Compound & Space group & System & Theory & Result \\
\hline
AuCuSn2 & C2/m & -1% uniaxial strain along [001] & PBE & first-shell Au bond distance (max.) 2.871 Å; mean transverse normal strain 0.266 % \\
ThAu & Cmcm & - & r2SCAN & first-shell Au bond distance (max.) 3.284 Å \\